First-principles data

gaseous GeBr, name: bromogermylidyne radical / binary-encounter-Bethe (BEB) theory on G0W0 levels//ωB97X-D3(BJ) (remark: not checked against measurements) / total electron-impact ionization cross section at 8 eV: 0.129 Å² / total electron-impact ionization cross section at 10 eV: 0.575 Å² / total electron-impact ionization cross section at 12 eV: 1.33 Å² / total electron-impact ionization cross section at 15 eV: 3.01 Å² / total electron-impact ionization cross section at 20 eV: 5.22 Å² / total electron-impact ionization cross section at 30 eV: 7.61 Å²